Simulation summary

Formula	Symmetry	Method	Result
K₃GdSi₂O₇	P6₃/mcm, hexagonal	r²SCAN	electron effective mass m* 0.64 mₑ
K₃Na₃FeCl₈	C2/m, monoclinic	r2SCAN+U+rVV10	distance to the convex hull 38 meV atom⁻¹; density ρ 2.21 g cm⁻³
Co₂Ge₃	C2/c, monoclinic	r²SCAN	formation energy 0.02 eV per atom
Sc5TiNi6	Immm	r²SCAN	3d-projected electron count per Sc site in the occupied bands 2.0; mean energy of the filled scandium 3d states measured from the Fermi level -2.24 eV; 3d-projected electron count per Ti site in the occupied bands 2.9; mean energy of the filled titanium 3d states measured from the Fermi level -2.30 eV; 3d-projected electron count per Ni site in the occupied bands 8.9; mean energy of the filled nickel 3d states measured from the Fermi level -2.19 eV
Rb₂PuF₆	P3̄m1, trigonal	r²SCAN	cell volume per atom 18.3 A^3/atom
Mg3Au2Al	Ibam	r²SCAN	avg. Bader vol. (Mg) 6.9 Å^3; avg. Bader vol. (Au) 41.9 Å^3; avg. Bader vol. (Al) 9.9 Å^3
Hf₃TiSb₂As₂	P3m1, trigonal	r²SCAN	G-modulus 64.2 GPa; E-modulus 163 GPa; Poisson's ratio 0.27; density ρ 9.64 g cm⁻³; K 117 GPa; elastic anisotropy (universal index) 1.1
Y₁₀Ge₃As₃	P6̄2m, hexagonal	r²SCAN	reflectance trough wavelength 500 nm; reflectance R(λ_dip) 38 %
SrV₃O₈	C2/m, monoclinic	HSE06	highest V on-site moment magnitude within atom-centered spheres 0.77 μ_B
SrAgPuCl₆	P3̄1c, trigonal	r2SCAN+U	magnetic moment per atom 0.56 μB per atom
Y4N2Se2S	C2/m	HSE06	calculated direct band gap 2.41 eV; calculated electronic band gap E_g with SOC included 2.38 eV
Na₂Nb₄O₁₁	Cc, monoclinic	r²SCAN	electron DOS effective mass 2.1 mₑ; conduction-band effective DOS at 300 K 7.9e+19 cm⁻³; gap to the next-higher conduction band 0.10 eV; hole effective mass m_p* 4.0 mₑ; hole DOS mass m_dh 4.7 mₑ; effective valence band density of states (300 K) 2.6e+20 cm⁻³
CsIn₃F₁₀	Pmma, orthorhombic	r2SCAN shifted to the HSE06 gap	direct absorption onset at α = 1 μm⁻¹ 6.41 eV; calculated absorption onset relative to the band gap 0.34 eV; direct absorption onset at α = 10 μm⁻¹ 7.39 eV; absorption coefficient at 589 nm from direct transitions 0.00 per μm; ideal solar cell efficiency for a 0.5 μm thick absorber with direct absorption only 0.0 %
CuZn₄(TeO₃)₄Cl₂	P1̄, triclinic	r²SCAN	electron DOS effective mass 11 mₑ; conduction-band effective DOS at 300 K 9.6e+20 cm⁻³; energy separation to the next conduction band of the same spin 1.94 eV; hole effective mass m_p* 13 mₑ; hole DOS mass m_dh 8.3 mₑ; effective valence band density of states (300 K) 5.9e+20 cm⁻³
LiIn₂PaSe₄	P2/m, monoclinic	r2SCAN+rVV10	electron effective mass m* 3.50 mₑ
AlAsO3	R-3	r2SCAN+rVV10	15 component of the elastic stiffness tensor in Voigt notation -3.5 GPa